Computed values

## amorphous In-Ga-Zn oxide (In:Ga:Zn = 1:3:6), O atom (bonded to 1 Ga and 2 Zn; to 1 Ga and 3 Zn without the defect; 3.47 Å from the defect) at interstitial H (charge -1; as H on metal; nearest metals Zn at 1.6 Å, Zn at 1.7 Å, Zn at 2.7 Å, Zn at 3.0 Å and Zn at 3.0 Å)
HSE06 on r2SCAN geometries results
remark: such values missed their lab check; a learned potential made the glass; usually not the lowest form at this charge; the sign means little, as η is near 1
¹⁷O quadrupole coupling constant (C_Q): 4.09 MHz

## In$_{2}$O$_{3}$ in the amorphous phase, O atom (bonded to 4 In at 2.10 to 2.38 Å), quenched, defect-free, sample ID 2
r2SCAN with semicore states results
remark: such values missed their lab check; a learned potential made the glass; the sign means little, as η is near 1
¹⁷O quadrupole coupling constant (C_Q): -2.24 MHz

## amorphous InGaZnO$_{4}$ generated with a cooling rate of 270 K/ps, O atom (bonded to 1 In, 1 Ga and 2 Zn; 3.68 Å from the defect) at interstitial H (charge -1; as a hydroxyl; nearest metals Ga at 2.4 Å, In at 2.5 Å, Zn at 2.6 Å, In at 2.7 Å and Zn at 2.7 Å)
HSE06 on r2SCAN geometries results
remark: such values missed their lab check; a learned potential made the glass; it may ionize in a larger cell; metals trap two of the electrons, and in HSE06 such forms are almost never as stable as charge +1; includes a lasting rearrangement of the glass
¹⁷O quadrupole coupling constant (C_Q): 2.17 MHz

## a-In–Ga–Zn–O with cation ratio In:Ga:Zn = 3:1:1, O atom (bonded to 2 In and 1 Zn at 2.09 to 2.12 Å), quenched, defect-free, sample ID 1
HSE06 on r2SCAN geometries results
remark: such values missed their lab check; a learned potential made the glass
¹⁷O quadrupole coupling constant (C_Q): -2.30 MHz

## a-In–Ga–Zn–O with cation ratio In:Ga:Zn = 1:3:2, O atom (bonded to 1 In, 2 Ga and 1 Zn; to 1 In, 1 Ga and 1 Zn without the defect; 3.86 Å from the defect) at an O vacancy (charge 0; the missing O was bonded to 2 In and 1 Ga; nearest metals Ga at 1.6 Å, In at 1.7 Å, In at 2.2 Å, Zn at 2.7 Å and Ga at 2.7 Å)
LAK on r2SCAN geometries results
remark: such values missed their lab check; a learned potential made the glass; the sign means little, as η is near 1
¹⁷O quadrupole coupling constant (C_Q): -3.13 MHz

## non-crystalline In-Ga oxide of metal composition In:Ga = 3:1, O atom (bonded to 4 In; 3.56 Å from the defect) at interstitial H (charge +1; as a hydroxyl; nearest metals In at 2.5 Å, In at 2.6 Å, In at 2.8 Å, In at 2.9 Å and In at 2.9 Å)
r²SCAN results
remark: such values missed their lab check; a learned potential made the glass
¹⁷O quadrupole coupling constant (C_Q): -2.72 MHz
EFG tensor asymmetry: 0.67

## amorphous In-Ga-Zn oxide (In:Ga:Zn = 2:1:1), O atom (bonded to 1 In, 1 Ga and 1 Zn at 1.84 to 2.15 Å), defect-free, quenched sample 4
HSE06 on r2SCAN geometries results
remark: such values missed their lab check; a learned potential made the glass
¹⁷O quadrupole coupling constant (C_Q): 5.34 MHz

## non-crystalline In-Ga oxide of metal composition In:Ga = 1:2, O atom (bonded to 1 In and 2 Ga at 1.85 to 2.23 Å), quenched, defect-free, sample ID 2
r2SCAN with semicore states results
remark: such values missed their lab check; a learned potential made the glass
¹⁷O quadrupole coupling constant (C_Q): 6.43 MHz

## a-In–Ga–Zn–O with cation ratio In:Ga:Zn = 2:1:2, O atom (bonded to 1 Ga and 3 Zn; 3.37 Å from the defect) at an O vacancy (charge 0; the missing O was bonded to 1 In, 1 Ga and 2 Zn; nearest metals Zn at 1.6 Å, Ga at 1.8 Å, Zn at 1.8 Å, In at 2.9 Å and Zn at 3.4 Å)
r²SCAN results
remark: such values missed their lab check; a learned potential made the glass; the sign means little, as η is near 1
¹⁷O quadrupole coupling constant (C_Q): -2.42 MHz
EFG tensor asymmetry: 0.90

## a-In–Ga–Zn–O with cation ratio In:Ga:Zn = 1:1:4, O atom (bonded to 1 Ga and 3 Zn; 3.33 Å from the defect) at an O vacancy holding one H (charge -1; as H on metal; the missing O was bonded to 4 Zn; nearest metals Zn at 1.5 Å, Zn at 1.7 Å, In at 2.1 Å, Zn at 2.7 Å and Zn at 3.3 Å)
LAK on r2SCAN geometries results
remark: such values missed their lab check; a learned potential made the glass; it may ionize in a larger cell; metals trap two of the electrons, and in HSE06 such forms are almost never as stable as charge +1
¹⁷O quadrupole coupling constant (C_Q): 2.71 MHz

## a-In–Ga–Zn–O with cation ratio In:Ga:Zn = 4:2:3, O atom (bonded to 4 In; 3.83 Å from the defect) at an O vacancy holding two H (charge 0; as two H on metals; the missing O was bonded to 3 In and 1 Zn; nearest metals Zn at 2.1 Å, In at 2.2 Å, In at 2.3 Å, In at 2.5 Å and Zn at 3.1 Å)
r²SCAN results
remark: such values missed their lab check; a learned potential made the glass
¹⁷O quadrupole coupling constant (C_Q): -3.27 MHz
EFG tensor asymmetry: 0.32

## non-crystalline In-Zn oxide of metal composition In:Zn = 1:5, O atom (bonded to 4 Zn at 1.99 to 2.12 Å), quenched, defect-free, sample ID 1
r2SCAN with semicore states results
remark: such values missed their lab check; a learned potential made the glass
¹⁷O quadrupole coupling constant (C_Q): -2.27 MHz

## non-crystalline Ga-Zn oxide of metal composition Ga:Zn = 5:1, O atom (bonded to 3 Ga; 2.19 Å from the defect) at interstitial H (charge -1; as a hydroxyl; nearest metals Ga at 2.3 Å, Zn at 2.8 Å, Ga at 3.0 Å, Ga at 3.1 Å and Ga at 3.1 Å)
LAK on r2SCAN geometries results
remark: such values missed their lab check; a learned potential made the glass; metals trap two of the electrons, and in HSE06 such forms are almost never as stable as charge +1
¹⁷O quadrupole coupling constant (C_Q): 3.69 MHz

## non-crystalline In-Ga oxide of metal composition In:Ga = 1:1, O atom (bonded to 2 In and 1 Ga; 3.98 Å from the defect) at interstitial H (charge +1; as a hydroxyl; nearest metals Ga at 2.5 Å, Ga at 2.6 Å, In at 2.7 Å, In at 3.0 Å and In at 3.0 Å)
LAK on r2SCAN geometries results
remark: such values missed their lab check; a learned potential made the glass
¹⁷O quadrupole coupling constant (C_Q): 4.37 MHz

## a-In–Ga–Zn–O with cation ratio In:Ga:Zn = 1:1:2, O atom (bonded to 2 In, 1 Ga and 1 Zn; 3.64 Å from the defect) at interstitial H (charge -1; as H on metal; nearest metals Zn at 1.8 Å, In at 1.9 Å, Zn at 2.9 Å, Ga at 3.0 Å and Zn at 3.2 Å)
r²SCAN results
remark: such values missed their lab check; a learned potential made the glass; usually not the lowest form at this charge
¹⁷O quadrupole coupling constant (C_Q): 2.64 MHz
EFG tensor asymmetry: 0.63

## a-In–Ga–Zn–O with cation ratio In:Ga:Zn = 2:2:1, O atom (bonded to 2 In, 1 Ga and 1 Zn; 3.00 Å from the defect) at interstitial H (charge +1; as a hydroxyl; nearest metals Ga at 2.3 Å, Zn at 2.6 Å, Ga at 2.9 Å, In at 3.1 Å and Ga at 3.2 Å)
r²SCAN results
remark: such values missed their lab check; a learned potential made the glass; includes a lasting rearrangement of the glass
¹⁷O quadrupole coupling constant (C_Q): -2.51 MHz
EFG tensor asymmetry: 0.60

## a-In–Ga–Zn–O with cation ratio In:Ga:Zn = 5:1:3, O atom (neighbours Zn at 1.91 Å (which has 4 O), In at 2.07 Å (5 O), In at 2.18 Å (6 O); 2.35 Å from the defect) at an O vacancy holding one H (charge +1; as H on metal; the missing O was bonded to 2 In, 1 Ga and 1 Zn; nearest metals In at 2.0 Å, In at 2.2 Å, Zn at 2.5 Å, Ga at 2.8 Å and Zn at 3.6 Å)
r²SCAN results
remark: such values missed their lab check; a learned potential made the glass; the structure isn't a minimum in HSE06
¹⁷O quadrupole coupling constant (C_Q): 3.28 MHz
EFG tensor asymmetry: 0.84

## a-In–Ga–Zn–O with cation ratio In:Ga:Zn = 1:2:1, O atom (bonded to 2 In and 2 Ga; 3.11 Å from the defect) at an O vacancy (charge 0; the missing O was bonded to 3 Ga; nearest metals Ga at 1.6 Å, Ga at 1.6 Å, Ga at 2.4 Å, Ga at 3.2 Å and Zn at 3.4 Å)
r²SCAN results
remark: such values missed their lab check; a learned potential made the glass
¹⁷O quadrupole coupling constant (C_Q): -3.41 MHz
EFG tensor asymmetry: 0.31

## amorphous In-Zn oxide (In:Zn = 5:1), O atom (bonded to 3 In and 1 Zn; 2.82 Å from the defect) at an O vacancy holding one H (charge +1; as H on metal; the missing O was bonded to 3 In; nearest metals In at 2.1 Å, In at 2.3 Å, In at 2.5 Å, In at 3.1 Å and In at 3.2 Å)
LAK on r2SCAN geometries results
remark: such values missed their lab check; a learned potential made the glass; the sign means little, as η is near 1
¹⁷O quadrupole coupling constant (C_Q): 2.17 MHz

## amorphous In-Ga-Zn oxide (In:Ga:Zn = 3:1:2), O atom (bonded to 1 In, 1 Ga and 2 Zn at 1.90 to 2.32 Å), defect-free, quenched sample 3
LAK on r2SCAN geometries results
remark: such values missed their lab check; a learned potential made the glass
¹⁷O quadrupole coupling constant (C_Q): -2.18 MHz

## amorphous In-Ga-Zn oxide (In:Ga:Zn = 2:3:1), O atom (bonded to 2 In and 1 Ga; to 3 In and 1 Ga without the defect; 2.32 Å from the defect) at an O vacancy holding two H (charge 0; as two H on metals; the missing O was bonded to 1 In and 2 Ga; nearest metals Ga at 1.8 Å, In at 2.1 Å, Ga at 2.5 Å, Zn at 3.3 Å and Ga at 3.4 Å)
r²SCAN results
remark: such values missed their lab check; a learned potential made the glass
¹⁷O quadrupole coupling constant (C_Q): -4.14 MHz
EFG tensor asymmetry: 0.77